Calculated properties

Mn2Ac2As2O3 [I4/mmm, #139] | HSE06 | calculated band gap 0.00 eV
CuTa4Ge [I422, #97] | r2SCAN | electrons per atom (filled shells, Ta 5d) 4.1 | band centre from the Fermi level (filled shells, Ta 5d) -2.25 eV | electrons per atom (filled shells, Cu 3d) 9.5 | band centre from the Fermi level (filled shells, Cu 3d) -4.07 eV | electrons per atom (filled shells, Ge 4s) 1.3 | band centre from the Fermi level (filled shells, Ge 4s) -10.13 eV
Cu9Mg2Y [P6_3/mmc, #194] | r2SCAN | absorption of a small sphere in water (400 to 700 nm) 22 μm²/μm³ | absorption of a small sphere in water (700 to 1350 nm) 2.0 μm²/μm³
Ni6NbGe [P-6m2, #187] | r2SCAN | volume 11.5 Å³/atom
Hf3Zr9O4 [R32] | r2SCAN | formation energy -1.50 eV/atom
CrMo6V2 [P-3m1, #164] | r2SCAN | states at the Fermi level per eV per atom of its element (V 3d) 0.63 | states at the Fermi level per eV per atom of its element (Mo 4d) 0.35 | states at the Fermi level per eV per atom of its element (Cr 3d) 0.72
Tb5C2Br9 [P21/c] | r²SCAN+rVV10 | electron effective mass 7.40 m_e
HfEuSb2 [R-3m, #166] | r²SCAN+rVV10 | sizes of spin moments (with spin-orbit coupling, Eu) 6.75 μB
Cu2TiAl [P63/mmc] | r2SCAN | reflectance (450 nm) 46 % | reflectance (550 nm) 51 % | reflectance (633 nm) 53 % | reflectance (650 nm) 53 %
InTaZr2 [P4/mmm, #123] | r2SCAN | states at Fermi level with spin-orbit coupling 0.88 per eV per atom
InCa5Si2 [I4/mcm, #140] | r2SCAN | nearest neighbours (Si–Si) 2.43 Å | nearest neighbours (Ca–Si) 3.09 Å | nearest neighbours (Ca–In) 3.36 Å
TaTi2Zr [P4/mmm, #123] | r2SCAN (remark: With all its spins parallel, the crystal lies 79 meV per spin above this order in r2SCAN, which is far less than in the model. So its spins don't follow the model, and none of these values can be relied on) | mean spins with what they induce (Ti) 1.89 μB
C4H12CuN2O4 [P2_1/c, #14] | r²SCAN+rVV10 | magnetisation 0.063 T
TcBi6O12 [P-1, #2] | r2SCAN | formation energy -1.33 eV/atom
Ga2Zn15Mg2 [R-3m, #166] | r2SCAN | mean Bader basin volume (Mg) 7.2 Å³ | mean Bader basin volume (Zn) 16.2 Å³ | mean Bader basin volume (Ga) 18.4 Å³
Ca2GeS3 [Immm] | r2SCAN | distance to the next valence band 1.30 eV